DFT results

At the TPSSh level, tetragonal WO3 (P4/ncc) (+1.5% uniaxial strain along [001]) (remark: doubtful) shows a spectral reflectance at 589 nm of 22.61 %.